We ran PBE on In2 Se1 Te1 (P4/mmm) and found that its volume is 28.6 Å³/atom.